Calculated properties

* monoclinic ZrO2 in P21/c, F on O's site next to N on O's site, charge -1, spin 1/2, on the O site with 4 Zr at a mean 2.21 Å and the O site with 3 Zr at a mean 2.09 Å, about C1 symmetry, nucleus: Zr with 7 O at 2.06 to 2.30 Å, 5.7 Å from the atom with the most spin: r²SCAN on HSE06 geometries (remark: hardly checked against measurements for such a metal; much of the isotropic part may be the PAW potential's error; the isotropic part is numerically unsure by about 3 MHz; the orbital term is left out, and may be large; the isotropic part lacks core polarization; in a test radical the isotropic part was over 25% off the all-electron value) isotropic ⁹¹Zr hyperfine coupling a -5.40 MHz